Calculated properties

## pristine Cu(100), surface Cu atom (bonded to 8 Cu, and to Xe of the adsorbate; level with the adsorbate-free surface's top heavy atom) beside reacted XeF2 (split into Xe (on Cu) and 2 × F (on Cu)), surface coverage 0.99 nm⁻²
r2SCAN on r2SCAN+rVV10 geometries results
remark: other products may be lower
Bader charge of Cu (ground state): 0.05 e
Bader charge of Cu (with the core hole, counting its charge): 0.52 e